Computed values

Cu4ZnCdGe2Te8 (C2, #5) / r2SCAN meta-GGA / mixing enthalpy with respect to C2 Cu2CdGeTe4 and C2 Cu2ZnGeTe4 2.560 meV/atom